Calculated properties

| Formula | Space group | Method | Lattice parameter a [Å] | Unit-cell edge length b [Å] | c-axis lattice parameter [Å] |
|---|---|---|---|---|---|
| LiSeAsS | Cm | PBEsol | 5.330 | 5.295 | 5.561 |